According to r2SCAN, the Znᵢ defect in orthorhombic MnGeN₂ has a voltage for one added Zn atom of -2.52 V, a volume that one added Zn atom takes up of 14.4 Å³ and a change of the cell's net moment with one Zn atom added of 2 μB.
At the r2SCAN level, the Znᵢ defect in Cu₈Ge₃ (C2/m) shows a voltage for one added Zn atom of -0.13 V, a volume that one added Zn atom takes up of 37.3 Å³ and a change of the cell's net moment with one Zn atom added of 0.00 μB.
According to r2SCAN, interstitial Zn in Fe4AlSi3 (P4/mmm) (remark: with one Fe atom pushed out of its site) has a voltage for one added Zn atom of -3.75 V and a volume that one added Zn atom takes up of 27.8 Å³.
According to r2SCAN, the Znᵢ defect in Ni₃B (Pnma) (remark: with one B atom pushed out of its site) has a voltage for one added Zn atom of -1.15 V and a volume that one added Zn atom takes up of 16.5 Å³.